DFT results

crystal & space group & system & functional & lattice thermal conductivity along the most conductive direction at room temperature (BTE, r2SCAN+U) [W/m-K] & average lattice thermal conductivity of the isotopically pure crystal at room temperature (BTE, r2SCAN+U) [W/m-K] & four-phonon scattering fraction for heat-carrying modes at room temperature from the Boltzmann transport equation with r2SCAN+U [%] & Λ_50 (r2SCAN+U phonon BTE, 300 K) [nm] & κ_L along a at room temperature (BTE, r2SCAN+U) [W/m-K] & lattice thermal conductivity along the b axis at room temperature (BTE, r2SCAN+U) [W/m-K] \\
\hline
triclinic PdV2O6 & P-1 & temperature: 300 & r2SCAN+U & 10.72 & 8.12 & 6.6 & 13.3 & 9.87 & 8.84 \\